With r²SCAN+rVV10, we obtain for ZnSnO3 in R32 a hole mass (harmonic mean over directions) of 1.642 m_e.